Calculated properties

Formula & Case & Functional & Remark & Isotropic component of the aluminum-27 hyperfine interaction [MHz] & Axial part b of the aluminum-27 hyperfine interaction (A∥ = A$_{iso}$ + 2b) [MHz] \\
\hline
alpha-alumina & point defect $\mathrm{Cu_{Al}}$, charge 0, spin 1, about C3 symmetry, nucleus: Al with 6 O at 1.86 to 1.97 Å, 2.79 Å from the atom with the most spin, mean of 3 alike & PBEsol on HSE06 geometries & the isotropic part lacks core polarization & -4.11 & 0.53 \\
wurtzite aluminum nitride & point defect $\mathrm{Ge_{N}}$, charge +2, spin 3/2, about C3v symmetry, nucleus: Al with 4 N at 1.86 to 1.90 Å, 4.9 Å from the atom with the most spin, mean of 6 alike & r2SCAN on HSE06 geometries & the isotropic part lacks core polarization & 3.18 & 0.63 \\